Calculated properties

magnesium lanthanum tantalum oxide (Mg2LaTaO6) (R-3), uniaxial [11-20] strain of +1% by AM05 (remark: doubtful) → reciprocal of the direction-averaged inverse hole effective mass 2.563 mₑ
barium calcium bismuth bromide (BaCaBiBr) (R-3m), uniaxial [1-100] strain of -4.5% by DFT-PBEsol → reciprocal of the direction-averaged inverse hole effective mass 1.081 mₑ, strain-induced change in total energy 6.908 meV atom⁻¹, applied uniaxial stress (σ > 0 for tension) -1.206 GPa
OSY (P1) by DFT (LDA) → reciprocal of the direction-averaged inverse hole effective mass 1.572 mₑ
lanthanum chromium aluminum oxide (La2CrAlO6) (P4/mmm) by mTASK (remark: not the ground state) → reciprocal of the direction-averaged inverse hole effective mass 1.648 mₑ, maximum site-projected spin moment 2.944 μB